DFT results

AlGaS5 in I-4 was studied in TM, where its formation energy equals -0.56 eV atom⁻¹.
Within DFT-PBEsol, Sc4InN5 in Immm is found to have a formation energy of -1.59 eV atom⁻¹.
Within r²SCAN+SOC, Mo5Ta in P2/m is found to have a volume per atom of 16.0 Å3/atom.
ZnPb3SeTe3 in Cm was studied in DFT-HSE06 (remark: doubtful: the k-points may have missed a band edge, or a crossing of bands), where its calculated VBM–CBM gap equals 1.17 eV.
ordered Cd2PbSe1.5S0.5Te in C2 was studied in SevenNet-l3i5 (machine-learned potential) (remark: without LO-TO splitting), where its highest optical phonon frequency at Γ equals 218 cm-1.
Within DFT-r2SCAN, Rh2Ta5 in I4/mmm is found to have an average DOS within approximately ±0.2 eV of the Fermi level of 0.910 states/eV per atom.
Within DFT (LDA), BiGa4Sb3 in P-43m is found to have an average DOS within approximately ±0.4 eV of the Fermi level of 0.050 states/eV per atom and an excess enthalpy over a mechanical mixture of F-43m GaSb and F-43m GaBi of 4.868 meV atom⁻¹.
Within DFT-PBEsol, AlTiGe in P-62m is found to have a formation energy of -0.37 eV atom⁻¹.
Within DFT-r2SCAN, ordered In0.8Al0.2Sb in I-4 is found to have an effective mass of electrons of 0.03 m0.
Within r²SCAN+rVV10, PtNi2Co3 in P4/mmm (on the lattice of PtNi2Al3) is found to have an average DOS within approximately ±0.2 eV of the Fermi level of 0.886 states/eV per atom, a spin polarization P close to the Fermi level of -67.61 % and a largest on-site spin moment of 2.163 μB.
Within WC, Ga2Al in P4/mmm is found to have an average Fermi velocity of 10.55 10⁵ m/s.
ordered CdPbS1.5Se0.5 in Pmm2 was studied in DFT-r2SCAN, where its volume per atom equals 31.1 Å3/atom.
Within PET-OMat-S (machine-learned potential), Zn5HgS4Se2 in P3m1 is found to have a formation energy of -0.65 eV atom⁻¹.
Ta2PbBa3O9 in P-3m1 was studied in DFT-PBEsol (remark: doubtful), where its effective mass of electrons equals 1.34 m0.
Within PBEsol+D3, Zn3BeSe2STe in Cm is found to have an effective mass of electrons of 0.16 m0.
Within DFT-HSE06, Be4IrIn in F-43m is found to have a calculated VBM–CBM gap of 0.44 eV.